Al₂C₂Y (P6₃/mmc, hexagonal) was studied in r2SCAN, where its E_form equals -0.4 eV per atom.